Calculated properties

- Cu14 Ga1 In1 [P4/mmm], neutral Ga_Cu (site 2 of 5), 32 atoms/cell: DFT (r2SCAN) DOS near E_F (about ±0.4 eV) 0.286 states/eV per atom
- Al2 Cu1 Ir1 [Cmme]: DFT (LDA) DOS near E_F (about ±0.4 eV) 0.090 states/eV per atom
- C1 Pb1 Zr2 [P63/mmc], neutral Zr_Pb, 32 atoms/cell: DFT (LDA) DOS near E_F (about ±0.4 eV) 0.509 states/eV per atom
- Sc5CO5 [C2/m], neutral O vacancy (site 1 of 3), 33-atom cell: DFT (LDA) DOS near E_F (about ±0.4 eV) 0.264 states/eV per atom
- Sc3InS [R-3m]: hybrid DFT (HSE06) DOS near E_F (about ±0.4 eV) 0.469 states/eV per atom
- Bi1 Ga1 Ni5 [P4/mmm]: r²SCAN+SOC DOS near E_F (about ±0.4 eV) 0.680 states/eV per atom
- BiGaSnTe [R3m], Si substituting for Sn, 1 in 7: HSE06+D3(BJ) DOS near E_F (about ±0.4 eV) 0.053 states/eV per atom
- FeCo2NiSe6 [R3], Mg substituting for Co (site 2 of 2), 1 in 6: DFT (r2SCAN) (remark: doubtful) DOS near E_F (about ±0.4 eV) 0.511 states/eV per atom, spin polarisation near the Fermi level 0.98 %, total magnetization of the cell 10.08 μ_B, largest atomic spin magnetic moment 3.238 μ_B
- As1 Pt5 Tl1 [P4/mmm]: vdW-DF-C09 DOS near E_F (about ±0.4 eV) 0.256 states/eV per atom
- Au4 Ba1 In6 [P-6m2]: DFT (PBEsol) (remark: doubtful) DOS near E_F (about ±0.4 eV) 0.380 states/eV per atom
- Fe1 Hf2 Ir1 [Fm-3m]: DFT (r2SCAN) DOS near E_F (about ±0.4 eV) 0.423 states/eV per atom, spin polarisation near the Fermi level 44.30 %, largest atomic spin magnetic moment 1.724 μ_B
- Al1 B2 Mg2 Rh5 [P4/mbm], Ni_Rh (4-fold site), dopant: Ni, 10%: OFR2 DOS near E_F (about ±0.4 eV) 0.286 states/eV per atom
- C15 TaV2 [Fd-3m]: HSE12s DOS near E_F (about ±0.4 eV) 1.087 states/eV per atom
- Hf3ZrO [P1], N substituting for O (next to 5 Hf and 1 Zr), 1 in 6: GAM DOS near E_F (about ±0.4 eV) 0.610 states/eV per atom
- Ge1 Mn2 [P63/mmc], As_Mn (11-fold site), sublattice concentration 1/24: r²SCAN+rVV10 DOS near E_F (about ±0.4 eV) 0.551 states/eV per atom, spin polarisation near the Fermi level -27.02 %, largest atomic spin magnetic moment 3.566 μ_B
- La10 O3 Sn4 [I4/mmm], neutral v_La (site 3 of 4), 34 atoms/cell: TM DOS near E_F (about ±0.4 eV) 0.841 states/eV per atom
- Ca1 Pt2 [P63/mmc], neutral Ca_Pt (site 1 of 2), 36 atoms/cell: hybrid DFT (HSE06) DOS near E_F (about ±0.4 eV) 0.370 states/eV per atom
- Ba4Ga [I4/m], neutral H interstitial, 25-atom cell: DFT (r2SCAN) DOS near E_F (about ±0.4 eV) 0.930 states/eV per atom
- Mg5 Si3 [I4/mcm]: hybrid DFT (HSE06) DOS near E_F (about ±0.4 eV) 0.244 states/eV per atom
- Ni3GaTe2, sheet: rev-vdW-DF2 DOS near E_F (about ±0.4 eV) 0.627 states/eV per atom
- Ag4 Cu3 [R3m], neutral Ag_i, 28 atoms/cell: DFT (PBEsol) DOS near E_F (about ±0.4 eV) 0.279 states/eV per atom
- C3 N1 Ti3 Zr1 [R3m], neutral v_Zr, 32 atoms/cell: revTPSS DOS near E_F (about ±0.4 eV) 0.215 states/eV per atom
- NbCoAl [I4mm], V substituting for Nb, 1 in 9: DFT (r2SCAN) DOS near E_F (about ±0.4 eV) 0.618 states/eV per atom, spin polarisation near the Fermi level -14.62 %, total magnetization of the cell 12.49 μ_B, largest atomic spin magnetic moment 1.298 μ_B
- In3 Se4 [R-3m], Zr_In (3-fold site), sublattice concentration 1/12: optB86b-vdW DOS near E_F (about ±0.4 eV) 0.271 states/eV per atom